Calculated properties

mBEEF predicts that CdAl2HfO6 (space group P-6m2) has an electronic DOS in a window of about ±0.2 eV centered on the Fermi energy of 0.086 states/eV per atom.
MN15-L gives AlBNP (space group C2/m) (at 10 GPa) an orientationally averaged effective hole mass (harmonic average) of 0.580 m_0.